DFT results

Calculations on a tin cluster of 4 atoms on Ru(0001) precovered with a complete H layer in fcc threefold hollows with r2SCAN+rVV10 (remark: this method missed its lab check; reactions weren't searched for, so a lower one may exist) yield an energy difference E(surface bonds broken) − E(lowest intact form) of 0.63 eV. With GGA-PBEsol, we obtain for Mn_5 on θ-TaN(0001) terminated by 1 ML NH at the next N sites (remark: an idealized termination; the same calculation in r2SCAN+rVV10 missed its lab check; reactions weren't searched for, so a lower one may exist) an energy difference E(surface bonds broken) − E(lowest intact form) of -4.81 eV. Calculations on a 6-atom Cu cluster on TiN(111), with a full layer of NH in the places of the next N with r2SCAN+rVV10 (remark: an idealized termination; this method missed its lab check; reactions weren't searched for, so a lower one may exist) yield an energy difference E(surface bonds broken) − E(lowest intact form) of -0.79 eV. Calculations on a 2-atom Fe cluster on monolayer MoSe2 with r2SCAN+rVV10 (remark: this method missed its lab check; reactions weren't searched for, so a lower one may exist) yield an energy difference E(surface bonds broken) − E(lowest intact form) of -2.32 eV. Calculations on the Al_4 cluster on a 1T-SnS2 monolayer with r2SCAN+rVV10 (remark: this method missed its lab check; reactions weren't searched for, so a lower one may exist) yield an energy difference E(surface bonds broken) − E(lowest intact form) of -5.27 eV. With r2SCAN+rVV10, we obtain for Fe_2 cluster on 1L-MoTe2 (remark: this method missed its lab check; reactions weren't searched for, so a lower one may exist) an energy difference E(surface bonds broken) − E(lowest intact form) of -1.79 eV.